{"formula": "Cu2MnGeSe4", "sg": "Pmn21", "case": "neutral F interstitial, 32-atom cell", "xc": "DFT (r2SCAN)", "net spin moment of the cell [μB]": 19, "largest spin moment on one atom [μB]": 4.380}
{"formula": "CsRbCd2P2", "sg": "No. 164", "case": "germanium substituting for phosphorus (GeP), 1 in 8", "xc": "DFT (PBEsol)", "remark": "doubtful", "net spin moment of the cell [μB]": 0.457, "largest spin moment on one atom [μB]": 0.097}